Crystal & Symmetry & Case & Functional & Remark & A$_{iso}$(¹¹⁵In) [MHz] & Anisotropic ¹¹⁵In hyperfine interaction constant b (A∥ = a + 2b) [MHz] \\
\hline
InGaZnO$_{4}$ (indium gallium zinc oxide) & P2/m & Zn on the In site (ZnIn), Ga and Zn ordered in rows, charge +1, spin 1, on the In site with 6 O at a mean 2.19 Å, about Cs symmetry, nucleus: In with 6 O at 2.16 to 2.23 Å, 3.86 Å from the atom with the most spin, mean of 2 alike & DD-PBE0 on HSE06 geometries & the isotropic part lacks core polarization & -25.8 & -0.28 \\
bixbyite diindium trioxide & Ia-3 & Y replacing In (YIn), charge +1, spin 1/2, on the In site with 6 O at a mean 2.19 Å, about C2 symmetry, nucleus: In with 5 O at 2.10 to 2.20 Å, 2.53 Å from the atom with the most spin, mean of 2 alike & PBEsol on HSE06 geometries & the isotropic part lacks core polarization & -94.5 & 1.69 \\